Calculated properties

clean cobalt (0001) surface, ordered monolayer of the sulfonic acid C12H26O3S (R-SO3H → RSO3* + ½ H2, R = dodecyl), coverage 4.76 molecules nm⁻², 1 per surface cell by rev-vdW-DF2 → number of gauche bonds in the tails 0 per cell, mean number of bonds to the surface 2 per molecule, mean bond length from the molecule's O to the surface's Co 1.99 Å
adsorbate-free monoclinic HfO$_{2}$($\bar{1}$11) surface, ordered monolayer of the phosphonic acid C12H27O3P (R-PO(OH)2 → RPO3H* + H*, R = dodecyl, H* on a surface anion), coverage 2.29 molecules nm⁻², 1 per surface cell by rev-vdW-DF2 (remark: protons moved, so the layer isn't quite the equation's product) → number of gauche bonds in the tails 0 per cell, mean number of bonds to the surface 3 per molecule, mean bond length from the molecule's O to the surface's Hf 2.17 Å